Simulation summary

amorphous SiO2 with 4.1 OH/nm², band of the O-H stretch of hydrogen-bonded OH bonded to Si (one mode per cell) at the reacting site before the step O-H* + O-HfI3* → (O)2HfI2* + HI (earlier: HfI4 binds at O-H and loses I as HI), 1.5 nm² supercell by rev-vdW-DF2 (remark: such values missed their lab check in r2SCAN+rVV10; one small patch, and a learned potential made the glass) → harmonic vibrational wavenumber ν̃ 3379 cm⁻¹